{"formula": "MgPb3SnS5", "sg": "R3m", "xc": "PBEsol", "lowest optical phonon at the zone centre (negative if imaginary) [cm⁻¹]": 36.06}
{"formula": "Pd2NiAg3Sn2", "sg": "Pm", "case": "Pt(Pd) (site 2 of 2), 1 in 8", "xc": "HSE03", "density of states within about 0.4 eV of the Fermi level [states/eV per atom]": 0.362}
{"formula": "NbOBrI2", "sg": "C2", "xc": "r2SCAN+D3(BJ)", "lattice constant a [Å]": 14.47, "lattice constant b [Å]": 3.908, "lattice constant c [Å]": 12.21}
{"formula": "AgCu5", "sg": "Cmmm", "case": "Pd(Cu) (site 2 of 3), 1 in 30", "xc": "r2SCAN", "density of states within about 0.4 eV of the Fermi level [states/eV per atom]": 0.281}
{"formula": "Zr4FeAg", "sg": "P4/mcc", "xc": "AM05", "density of states within about 0.4 eV of the Fermi level [states/eV per atom]": 1.222}
{"formula": "BaAgCuSb2", "sg": "P4/nmm", "xc": "r2SCAN", "density of states within about 0.2 eV of the Fermi level [states/eV per atom]": 0.364}
{"formula": "Au5Cu", "sg": "Cmmm", "xc": "r2SCAN", "density of states within about 0.2 eV of the Fermi level [states/eV per atom]": 0.257}
{"formula": "Ti3Mo2Zn", "sg": "P4/mmm", "case": "(101) surface, 9.0 Å film", "xc": "r2SCAN", "work function [eV]": 3.35}